Computed values

At the ωB97M-V//ωB97X-D3(BJ) (ωB97X-V for some structures) level, the gas-phase reaction MoOCl4 + Si(OCH3)(OSiH3)3 → Mo(OSi(OSiH3)3)(CH3O)Cl4 (second reactant: a molecular model of a methoxy group; surface modeled: silica) (remark: not checked against measurements) shows a ΔH‡(298 K) relative to separated reactants on the singlet surface of 64.7 kJ/mol.

At the binary-encounter-Bethe (BEB) theory on G0W0 levels//ωB97X-D3(BJ) level, gaseous HfClBr3 (name: tribromochlorohafnium) (remark: not checked against measurements) shows a Maxwellian EII rate coefficient at kT_e = 2 eV of 4.6e-16 m³/s, a Maxwellian EII rate coefficient at kT_e = 3 eV of 4.4e-15 m³/s, a Maxwellian EII rate coefficient at kT_e = 5 eV of 3e-14 m³/s and a Maxwellian EII rate coefficient at kT_e = 10 eV of 1.5e-13 m³/s.

According to transition-state theory on PBEsol, a lone Zn ad-atom on Mo(100) (remark: the same calculation in r2SCAN+rVV10 missed its lab check on barriers; the prefactor is assumed, and may be tenfold off) has a kex per path, adatom ↔ surface atom (T = 25 °C) of 3e-10 s⁻¹, a kex per path, adatom ↔ surface atom (T = 100 °C) of 8.6e-06 s⁻¹, a kex per path, adatom ↔ surface atom (T = 250 °C) of 1.1 s⁻¹ and a kex per path, adatom ↔ surface atom (T = 400 °C) of 700 s⁻¹.

According to PBEsol on r2SCAN geometries, La migration by the vacancy mechanism in OsAl [Pm-3m] (on Al's site, paired with a vacancy of Al) (remark: not checked against measurements; an upper bound; activation energies built on it missed their lab check) has a migration barrier in all three dimensions of 4.72 eV and a highest saddle-point energy for solute jumps, relative to the most stable solute–vacancy pair of 2.58 eV.

According to RPBE, a single W adatom on one layer of pseudomorphic Au on Ru(0001) (remark: not checked against measurements; the adatom is metastable, as it's lower once it enters or rearranges the surface; functionals disagree on its spin; the added element's arrangement is assumed) has an activation energy for adatom exchange with a surface atom of 0.161 eV.

At the HSE06 on r2SCAN geometries level, an O atom (bonded to 1 In and 3 Zn; 3.05 Å from the defect) at an O vacancy holding two H (charge 0; as two H on metals; the missing O was bonded to 4 Zn; nearest metals Zn at 1.8 Å, Zn at 2.1 Å, Zn at 2.4 Å, Zn at 2.8 Å and Ga at 3.4 Å) in In-Ga-Zn oxide (amorphous, 1:3:6 metal atomic ratio) (remark: such values missed their lab check; a learned potential made the glass) shows an oxygen-17 quadrupolar coupling C_Q of -1.77 MHz.

At the PBEsol ΔSCF on r2SCAN+rVV10 geometries level, a Cl atom (bonded to Mo; one of 2 alike) of intact adsorbed MoO2Cl2 on Ge(100)-(2×1) with one OH and one H coadsorbed on each dimer in a non-alternating arrangement along the row (surface coverage 0.78 nm⁻²) (remark: its lab check passed, but had no case like this; less sure, as electrons probably drifted into a level that the hole pulls down) shows an EB(Cl 2p3/2) (adsorbate-free surface E_vac = 0, calibrated to one experimental line) of 203.57 eV.

At the r2SCAN level, an O atom (bonded to 3 In and 1 Zn; 3.29 Å from the defect) at an O vacancy with one H 2.8 Å away (charge -1; as H on metal; the missing O was bonded to 3 In; the metals nearest to the vacant site are In at 1.4 Å, Zn at 2.0 Å, Zn at 2.4 Å, In at 2.5 Å and Zn at 3.2 Å) in amorphous oxide of In and Zn in the atomic ratio 2:1 (remark: not checked against measurements; a learned potential made the glass; the structure isn't a minimum in HSE06; it may ionize in a larger cell; metals trap two of the electrons, and in HSE06 such forms are almost never as stable as charge +1; without the cell's charged background, about 0.2 eV higher per unit of positive charge; with the core hole its sign may differ) shows an initial-state chemical shift of the O 1s binding energy from its mean in the defect-free film of 0.31 eV and a change in the atom's initial-state O 1s binding energy on introducing the defect of 0.06 eV.

At the DD-r2SCAN level, W incorporated on the Al sublattice (W_Al) in wurtzite aluminum nitride (total magnetic moment 4 μB for q = -1 and 5 μB for q = -2) (remark: such values missed their lab check) shows a relaxation energy in charge state -1, from the equilibrium geometry of charge state -2 of 1.12 eV, a HR factor, q = -1, starting at the q = -2 geometry of 48, an effective mode energy in charge state -1, one-dimensional -1/-2 configuration coordinate of 20 meV, a relaxation energy in charge state -2, from the equilibrium geometry of charge state -1 of 0.96 eV, a HR factor, q = -2, starting at the q = -1 geometry of 41 and an effective mode energy in charge state -2, one-dimensional -1/-2 configuration coordinate of 20 meV.

According to r2SCAN + T-matrix and Boltzmann transport, an interstitial Cl atom (Cl_i) in cubic boron nitride (1E20 defects/cc, defect charge +1, free-carrier scattering off) (remark: this method missed its lab check on dopants that give free carriers; the defect's scattering is probably a little low; may not be converged in the phonon mesh; rough, as a distortion around the defect is nearly unstable) has a LTC at 300 K with the defect modelled as massless and altering only the interatomic force constants of 265 W/(m·K).

At the PBEsol at r2SCAN's lattice level, an interstitial H atom (H_i) in c-boron arsenide (charge 0, C3v symmetry, local vibrational mode: the highest of 4, mainly a stretch of B-H) (remark: rough, as the stretch pulls hard on its neighbours) shows an ω_harm (64-site cell, 1 k-point) of 2333 cm^-1.

At the ωB97M-V//ωB97X-D3(BJ) level, the gas-phase protolysis Co(EtCp)2 + HI → Co(EtCp)I + EtCpH (EtCpH: 1-ethylcyclopentadiene) shows an Eckart κ for the highest-lying transition state (quartet path) at 100 °C of 1, an Eckart κ for the highest-lying transition state (quartet path) at 200 °C of 1, an Eckart κ for the highest-lying transition state (quartet path) at 300 °C of 1 and an Eckart κ for the highest-lying transition state (quartet path) at 400 °C of 1.